Simulation summary

[DFT-HSE06] h-BN (space group P63/mmc), N on B's site next to a vacancy of B, at the measured lattice, charge 0, spin 1/2, about Cs symmetry, nucleus: B with 3 N at 1.39 to 1.49 Å, 1.39 Å from the atom with the most spin (remark: in a test radical the isotropic part was over 25% off the all-electron value): principal ¹¹B hyperfine value (smallest in size) = 1.78 MHz, principal ¹¹B hyperfine value (middle in size) = 4.80 MHz, principal ¹¹B hyperfine value (largest in size) = 21.2 MHz, core-polarization part of the isotropic ¹¹B hyperfine coupling = -0.01 MHz